Calculated properties

When the decomposition of adsorbed BH2N(C(CH3)(NCH3))(CH3) to adsorbed N,N'-dimethylacetamidinate and adsorbed BH2 over Cu(111) (Me-amd: N,N'-dimethylacetamidinate) is calculated with harmonic transition-state theory on rev-vdW-DF2 (remark: this method missed its lab check on barriers), the log10 of the forward rate constant in s⁻¹ (200 °C) is 2.0, the log10 of the forward rate constant in s⁻¹ (300 °C) is 4.1, the log10 of the forward rate constant in s⁻¹ (400 °C) is 5.5, the log10 of the backward rate constant in s⁻¹ (300 °C, per site at unit coverages) is 11.7 and the log10 of the reaction probability per collision from the gas (300 °C) is -5.1.